{"formula": "HfTi3CrC5", "sg": "R3m", "case": "-1.5% biaxial strain in the (0001) plane", "xc": "LDA", "density of states within about 0.2 eV of the Fermi level [states/eV per atom]": 0.289}
{"formula": "TbMn4Au", "sg": "F-43m", "xc": "PET-OMat-S (machine-learned potential)", "remark": "not the ground state", "shear modulus (Hill average) [GPa]": 13.44, "Young's modulus (Hill average) [GPa]": 38.45, "elastic constant C11 [GPa]": 147.6, "elastic constant C12 [GPa]": 64.24, "elastic constant C44 [GPa]": 4.75, "Poisson's ratio (Hill average)": 0.430}
{"formula": "Co1 Fe3 Mn1 Ni1", "sg": "P4mm, tetragonal", "case": "+1.6% biaxial strain in the (001) plane", "xc": "PET-OMat-S (machine-learned potential)", "volume [Å³ per atom]": 11}
{"formula": "Br1 In1", "sg": "Cmcm, orthorhombic", "case": "-3% biaxial strain in the (010) plane", "xc": "AM05", "energy relative to the unstrained cell [meV/atom]": 6.952, "mean in-plane stress, positive in tension [GPa]": -1.200}